DFT results

Calculations on monoclinic P21/c HfO2 co-doped with Y (9.38%) and V (9.38%) on the cation sublattice (0 GPa, Hf26Y3V3O64 quasirandom supercell, single configuration) with PBEsol (remark: not checked against measurements) yield an energy above the polar orthorhombic phase (Pca2_1) of -30.6 meV per formula unit.

Calculations on indium at a substitutional site paired with tellurium at a substitutional site in diamond cubic silicon (charge 0, spin 1/2, about C3v symmetry, nucleus: In with 3 Si at 2.50 Å and 1 Te at 2.85 Å, part of the defect, 4.35 Å from the atom with the most spin) with HSE06 (remark: the cell is far too small for this state) yield a local spin population from Voronoi analysis of 0.012 electrons, an integrated s spin density inside the atomic PAW sphere of 0.002 electrons and a PAW-sphere p spin population of the atom of 0.007 electrons.

Calculations on a Zn atom (bonded to 4 O; 3.26 Å from the defect) at an O vacancy holding one H (charge +1; as H on metal; the missing O was bonded to 2 Ga and 1 Zn; nearest metals Ga at 1.7 Å, Zn at 1.8 Å, Ga at 3.0 Å, Zn at 3.3 Å and Ga at 3.5 Å) in amorphous oxide of Ga and Zn in the atomic ratio 2:1 with HSE06 on r²SCAN geometries (remark: such values missed their lab check; a learned potential made the glass) yield a ⁶⁷Zn quadrupole coupling C_Q (eQV_zz/h) of 24.4 MHz.

With PBEsol, we obtain for the band of the Ga-O stretch of O bonded to Ga and Mo (mixed with the skeletal bend at Mo bonded to Cl and three O; one mode per cell) at the reacting site after the step O-H* + MoO2Cl2 → O-MoO2Cl* + HCl on GaAs(110), with one OH on each top Ga and one H on each top As (1.4 nm² cell) (remark: not checked against measurements; the product may have lower forms; rough, from few k-points) an IR intensity per cell summed over both in-plane directions of 25 km/mol.

Calculations on the short-circuited Rh/o-Hf0.5Zr0.5O2/Rh heterostructure (polar Pca2_1 phase, all layers (001)-oriented) (8 cation layers thick, ordered alloy, fcc Rh strained to match the film, abrupt interfaces, single domain, polarization relative to cubic fluorite) with RPBE on r²SCAN+rVV10 geometries (remark: the same calculation in r2SCAN+rVV10 missed its lab check; the electrode is strained by up to 6.2%; an electrode reconstructed; includes any change in the interface's bonding) yield a ferroelectric modulation of the electron barrier height (polarisation away from minus towards the electrode) of -0.65 eV.

Calculations on WS2 (P63/mmc) (2H polytype, in shear on (0001) along [2-1-10], other stresses relaxed) with r²SCAN+rVV10 yield an interatomic distance of the most elongated W-S neighbor pair at 0% applied shear strain of 2.406 Å, an interatomic distance of the most elongated W-S neighbor pair at 1.4% applied shear strain of 2.407 Å, an interatomic distance of the most elongated W-S neighbor pair at 3.5% applied shear strain of 2.407 Å, an interatomic distance of the most elongated W-S neighbor pair at 5.2% applied shear strain of 2.408 Å, an interatomic distance of the most elongated W-S neighbor pair at 6.1% applied shear strain of 2.408 Å and an interatomic distance of the most elongated W-S neighbor pair at 7% applied shear strain of 2.408 Å.

With HSE06 on r²SCAN geometries, we obtain for an O atom (bonded to 4 In; 3.51 Å from the defect) at an O vacancy holding two H (charge +2; as one H on metal and a hydroxyl; the missing O was bonded to 4 In; nearest metals In at 1.9 Å, In at 2.4 Å, In at 2.5 Å, In at 2.9 Å and Zn at 3.5 Å) in amorphous oxide of In and Zn in the atomic ratio 2:1 (remark: such values missed their lab check; a learned potential made the glass; the sign means little, as η is near 1) a ¹⁷O NMR quadrupolar coupling parameter C_Q of 2.90 MHz.

With HSE06 ΔSCF on r²SCAN+rVV10 geometries, we obtain for a surface F atom (bonded to Hf; accepting an H bond from O; 1.7 Å below the adsorbate-free surface's top heavy atom) beside intact adsorbed H2O2 on a-HfO2 with F coverage of 6.7 nm⁻² (adsorbed at a surface density of 0.84 × 10¹⁴ per cm²) (remark: its lab check passed, but had no case like this; one small patch, and a learned potential made the glass; the surface is metastable, as it has a lower form; a bond of the surface opens) a BE(F 1s) relative to E_vac of the surface prior to adsorption (single-line experimental calibration) of 690.94 eV.

Calculations on polar o-Hf0.5Zr0.5O2 co-doped with cation-site Sc (6.25%) and anion-site Cl (3.12%) (0 GPa, Hf15Zr15Sc2O62Cl2 quasirandom supercell, single configuration) with r2SCAN (remark: not checked against measurements) yield an orientationally averaged ε_∞ of 4.91.

With r2SCAN, we obtain for an In atom (with a share of the trapped electrons; neighbours O at 2.11, 2.12 and 2.39 Å; nearest metal Zn at 2.68 Å; 1.38 Å from the defect) at an O vacancy with one H 4.8 Å away (charge -1; as H on metal; the missing O was bonded to 1 In and 2 Zn; the metals nearest to the vacant site are In at 1.4 Å, Zn at 2.0 Å, Zn at 2.5 Å, Zn at 3.1 Å and Zn at 3.3 Å) in amorphous multicomponent oxide with In, Ga and Zn cations in a mole ratio of 1:1:2 (remark: such values missed their lab check, which had only other elements; a learned potential made the glass; metals trap two of the electrons, and in HSE06 such forms are almost never as stable as charge +1; the sign means little, as η is near 1) an indium-115 quadrupolar coupling C_Q of 383 MHz and a η_Q of 0.96.

Calculations on the band of the bend of CH bonded to two C and Ru (mixed with the bend of CH bonded to two C and two Mo; the 6th highest in wavenumber of 6 such; 4 modes per cell) at the reacting site after the step RuCp2 → Ru(C5H5)* + C5H5* on bare Mo(110) (1.1 nm² cell) with r²SCAN+rVV10 (remark: the product may have lower forms) yield a relative weight of the specified vibration in the band of 67 %.

Calculations on Si on Zr's site next to interstitial O in monoclinic ZrO2 (P21/c) (charge +1, spin 1/2, about C1 symmetry, nucleus: O with 4 Zr at 2.13 to 2.27 Å, 3.62 Å from the atom with the most spin) with r²SCAN on HSE06 geometries (remark: in a test radical the isotropic part was over 25% off the all-electron value) yield a ¹⁷O Fermi contact term of -5.81 MHz and an anisotropic ¹⁷O hyperfine coupling constant b (A∥ = a + 2b) of -3.76 MHz.

With r²SCAN+rVV10 on rescaled rev-vdW-DF2 geometries, we obtain for inward diffusion of S at the Ti(0001) surface (1.9 S atoms/nm², from its most stable site on the surface to that up to 2.15 Å deep) (remark: not checked against measurements; magnetic, but relaxed without spin; a whole plane shifted sideways, so it may depend on the slab's size) an overall energy barrier without zero-point correction of 1.63 eV.

Calculations on indium at a substitutional site in cubic diamond (carbon) (spin-polarized, total moment 1 μB at charge state 0 and 0 μB at charge state -1) with DD-r²SCAN yield an acceptor ionization energy (0/-1) of 1.79 eV and a (0/-1) acceptor level below the conduction band of 3.80 eV.

Calculations on the gas-phase dissociative ionization e⁻ + RhCp(vtms) → Rh(vtms) + Cp⁺ + 2 e⁻ (vtms: vinyltrimethylsilane) with ωB97M-V//ωB97X-D3(BJ) (remark: not checked against measurements) yield a thermochemical threshold E_th(0 K) of 11.80 eV.

Calculations on gaseous HgI2 in the saturated vapor over solid HgI2 (sheet structure in P42/nmc, primitive cell of 8 formula units) with r²SCAN-D4//rev-vdW-DF2 (remark: the same calculation in rev-vdW-DF2 missed its lab check on differences between like compounds; melting and decomposition are ignored) yield a mole fraction at T(P_vap = 1 Torr) of 1.

Calculations on the solution-phase equilibrium C2H7NO + [Mn(C2H7NO)(H2O)4]²⁺ ⇌ [Mn(C2H7NO)2(H2O)2]²⁺ + 2 H2O (solvent: water) (ligand, in any protonation state: ethanolamine) with ωB97M-V/C-PCM//B3LYP-D4 with no outer waters (remark: the same calculation in ωB97M-V/SMD missed its lab check) yield a log₁₀ K_bind (25 °C) of 5.3.

Calculations on a surface Al atom (bonded to 4 O; 2.4 Å below the adsorbate-free surface's top heavy atom) beside reacted InMe3 (split into C2H6In (on O) and CH3 (on Al)) on clean amorphous Al2O3 (adsorbed at a surface density of 0.90 × 10¹⁴ per cm²) with HSE06 ΔSCF on r²SCAN+rVV10 geometries (remark: its lab check passed, but had no case like this; one small patch, and a learned potential made the glass; other products may be lower) yield an E_B(Al 2p3/2) − E_B(substrate Al 2p3/2) of 0.34 eV.

Calculations on an O atom (bonded to 3 In and 1 Ga at 1.87 to 2.34 Å) in amorphous multicomponent oxide with In, Ga and Zn cations in a mole ratio of 10:1:1 (no defects, quench #7) with r2SCAN (remark: such values missed their lab check; a learned potential made the glass) yield a ¹⁷O NMR quadrupolar coupling parameter C_Q of -2.70 MHz and a η_Q of 0.74.

With LAK on r²SCAN geometries, we obtain for an H atom (neighbours Zn at 1.84 Å (which has 3 O), In at 1.87 Å (4 O), Zn at 2.20 Å (4 O); nearest O at 2.56 and 2.62 Å) at an O vacancy holding one H (charge +1; as H on metal; the missing O was bonded to 1 In and 3 Zn; nearest metals In at 1.8 Å, Zn at 2.1 Å, Zn at 2.2 Å, Zn at 2.2 Å and In at 3.3 Å) in amorphous oxide of In and Zn in the atomic ratio 1:3 (remark: such values missed their lab check, which had only other elements; a learned potential made the glass) a C_Q(²H) of 0.041 MHz and a η_Q of 0.67.

With r²SCAN ΔSCF on r²SCAN+rVV10 geometries, we obtain for a C atom (bonded to 3 H and C; one of 2 alike) of intact adsorbed acetylacetone (enol) on bare AlN(10-10) (coverage 1.08 per nm²) (remark: not checked against measurements; at best metastable, as a reacted form is lower) a core-level C 1s binding-energy shift relative to C bonded to 3 H and C in gaseous Hacac, a mean over 2 such atoms of -0.96 eV, an initial-state part of the C 1s shift (relative to C bonded to 3 H and C in gaseous Hacac, a mean over 2 such atoms) of 0.13 eV and a final-state (screening) part of the C 1s shift (relative to C bonded to 3 H and C in gaseous Hacac, a mean over 2 such atoms) of -1.09 eV.

With BEEF-vdW on rev-vdW-DF2 geometries, we obtain for an ordered monolayer of the carboxylic acid C12H22O2 (R-COOH → RCOO* + ½ H2, R = undec-10-enyl) on pristine (111) facet of Ag (remark: this kind of calculation missed its lab check) a coverage Γ of lowest E per molecule (tested at 3.97, 4.63 and 5.56) of 3.97 molecules/nm².

Calculations on the elementary step CoH(PF3)4* → CoH(PF3)3* + PF3* on CoSi(100) (Co/Si termination) precovered with 2.6 PF3 per nm² (surface cell area 1.56 nm²) with r²SCAN+rVV10//rev-vdW-DF2 (remark: the same calculation in rev-vdW-DF2 missed its lab check on clean surfaces' barriers; the energy of spin polarization is rev-vdW-DF2's; any barrier to entering the layer is left out; an earlier saddle may be higher; the slab's lower magnetic state isn't used) yield a transition-state energy referenced to the vapor-phase reactant of -0.98 eV.

With HISS, we obtain for V_O near the SiO2/Ge(001) interface (0.5 Å into the amorphous SiO2 from interface 1, total charge 0, reaction: Si-Ge + H2 → Si-H + H-Ge) (remark: one path at one site in one model; an end point may not be fully relaxed; may include a change elsewhere in the stack; more than one step, with one saddle converged; not checked against measurements) an E_TS − E(site⁰) − E(H2, gas) of 1.91 eV.